First-principles data

Ca₄Sb₂O (P2₁/m, monoclinic)
functional: r²SCAN+rVV10
field gradient Vzz (O): -0.83 ×10²¹ V/m²
field gradient's asymmetry (O): 0.38
quadrupole coupling size (O): 0.516 MHz
highest NQR line (O): 0.151 MHz